Calculated properties

* HfSn2S2Te3Se in P1: HISS density of states within about 0.4 eV of the Fermi energy 0.251 states/eV per atom
* Sc4RuZn in P4/mmm: PBEsol lowest optical phonon frequency at Γ (imaginary shown as negative) 76.91 cm⁻¹
* wurtzite CdSe, Sb replacing Cd, 1 in 18: HSE06 (remark: doubtful) substitutional energy 3.2 eV
* ThOI$_2$ in R3m, two-dimensional crystal, 2 layers: rVV10 CBM depth below vacuum 4.4 eV
* Y$_2$Pt$_6$P (yttrium platinum phosphide) in R$\bar{3}$m, (10$\bar{1}$1) slab, 14.0 Å film: N12 work function Φ 3.8 eV
* Fe2ZnAl in P4/mmm: r2SCAN density of states within about 0.4 eV of the Fermi energy 0.537 states/eV per atom, spin polarization P close to the Fermi level -38.94 %, max. atomic spin moment m$_s$ 2.651 Bohr magnetons
* Cd$_2$Zn$_4$S$_3$Te$_3$ in P3m1, Sb replacing Cd (next to 3 S and 1 Te), 1 in 8: r2SCAN total spin moment per cell 1 Bohr magnetons, max. atomic spin moment m$_s$ 0.342 Bohr magnetons
* Ga$_6$PAs$_5$ in Cm, (010) slab, 6.0 Å film: r2SCAN ionisation energy 5.3 eV